When Al6Se5S (space group P3m1) is calculated with N12-SX, the calculated Eg^dir is 3.202 eV.
We ran MACE-MPA-0 (machine-learned potential) on Pb4Pd (space group Ccce) and found that its minimum optical phonon frequency ω_min at the Γ point (imaginary modes negative) is 26.75 cm⁻¹.